* InGaZnO$_{4}$ in a low-density amorphous state at 5.24 g/cm³, Ga atom (bonded to 5 O; 2.17 Å from the defect) at an O vacancy (charge 0; the missing O was bonded to 2 In and 1 Ga; nearest metals In at 1.7 Å, In at 1.8 Å, Ga at 2.2 Å, Ga at 2.9 Å and In at 3.4 Å): LAK on r2SCAN geometries (remark: such values missed their lab check; a learned potential made the glass) ⁷¹Ga C_Q 11.0 MHz